monoclinic Pb2O3 (P21/c) by DFT-r2SCAN => lowest zone-centre optic mode frequency (negative when imaginary) 40.65 cm⁻¹, one-third of the trace of the high-frequency dielectric tensor 6.519, zero-frequency electronic refractive index (directional average) 2.553
orthorhombic LaZn3 (Pmmn) by DFT-PBEsol => lowest zone-centre optic mode frequency (negative when imaginary) 82.83 cm⁻¹, λ 0.550, electronic mean free path at T = 300 K 3.655 nm
TlSbCl6 (C2/m) by DFT-PBEsol => lowest zone-centre optic mode frequency (negative when imaginary) 18.63 cm⁻¹, one-third of the trace of the high-frequency dielectric tensor 3.392, zero-frequency electronic refractive index (directional average) 1.842
Sr2Al2O5 (C2/m) by PET-OMat-S (machine-learned potential) => lowest zone-centre optic mode frequency (negative when imaginary) 91.80 cm⁻¹, average lattice thermal conductivity at 300 K 3.634 W/(m·K), κl,avg (300 K, no isotope scattering) 3.639 W/(m·K)
tetragonal SrAg2S2 (I41/amd), +2% uniaxial strain along [110] by DFT-HSE06 => lowest zone-centre optic mode frequency (negative when imaginary) 21.63 cm⁻¹
GaAl2P2Sb (I-4m2) by PET-MAD-S 1.6+D3(BJ) (machine-learned potential) => lowest zone-centre optic mode frequency (negative when imaginary) 78.54 cm⁻¹
Ag2BiAsO6 (C2) by DFT-PBEsol => lowest zone-centre optic mode frequency (negative when imaginary) 67.71 cm⁻¹
tetragonal Ta3Tl (P4/mmm) by DFT (LDA) => lowest zone-centre optic mode frequency (negative when imaginary) 108.3 cm⁻¹